Calculated properties

[MACE-MPA-0 (machine-learned potential)] Au5SiSb in P4/mmm: C44 = 11.34 GPa, Poisson's ratio ν_H in the Hill approximation = 0.444, aggregate compressional wave velocity V_P = 2.906 km/s, shear sound speed (polycrystalline) = 0.922 km/s, Debye temperature from elastic constants = 116.5 K
[r2SCAN] Ba2CrSbO6 in C2/m, constrained to the Sr2CrSbO6 lattice: maximum atom-resolved spin moment = 2.510 μB
[AM05] CaSiAs2 in I-42d: reciprocal of the direction-averaged inverse hole effective mass = 0.285 m₀
[r2SCAN] Be2ZnSe3 in Cc, +3.6% (001) biaxial strain (remark: without LO-TO splitting): ω_max(Γ) = 511 cm^-1
[MACE-MPA-0 (machine-learned potential)] CaPd2Sn in C2/m: cell volume per atom = 21.6 Å³ per atom
[TASK] Cd6SeS5 in P-62m: CBM effective mass = 0.29 m₀
[r2SCAN] FeNi2Se4 in C2/m (remark: doubtful): a = 12.65 angstrom, unit-cell parameter b = 3.612 angstrom, cell length c = 6.264 angstrom, density ρ = 6.504 g cm⁻³, ⟨d_NN⟩ = 2.447 angstrom, lattice parameter β (conventional cell) = 119.2 degrees
[HSE06] Fe6MnPdB4 in Amm2: cell volume per atom = 10.0 Å³ per atom
[HSE06] ZnSe in Fm-3m, +3% biaxial strain in the (001) plane: theoretical VBM–CBM gap = 0.00 eV [expt.: unstrained ZnSe (zincblende, F-43m): band gap = 2.67 eV]
[GW (G0W0@HSE06)] MgHg2Zn3S6 in P3m1, at p = 0.5 GPa: theoretical VBM–CBM gap = 2.18 eV
[HSE06] Ga2BP3 in P3m1, -1.2% [0001] uniaxial strain: theoretical smallest valence-to-conduction band gap at the same k-point = 1.672 eV
[PBEsol+DMFT] TbCo2Si2 in I4/mmm: largest lasting magnetic moment of any d shell in the paramagnetic regime = 0.114 μB, largest instantaneous d-shell magnetic moment = 1.373 μB, mass enhancement factor = 1.228
[LDA] ordered Zr0.5Ti0.5Si in P21/m: cell volume per atom = 15.7 Å³ per atom
[r²SCAN+rVV10] ZnFeSe2 in P-4m2 (remark: not the ground state): near-Fermi-level density of states (DOS, window half-width ≈ 0.2 eV) = 0.385 states/eV per atom, average electron speed at the Fermi level = 2.298 10⁵ m/s, spin polarization near the Fermi level = -99.89 %, maximum atom-resolved spin moment = 3.419 μB
[RPA@PBEsol] inverse Heusler Mn2FeGa in F-43m (remark: doubtful: it includes the strain energy of another functional's geometry): E_f = -0.14 eV atom⁻¹
[r2SCAN] CsLi2Bi in Pmmn: Γ-point frequency of the computational cell's topmost phonon branch = 377.4 cm^-1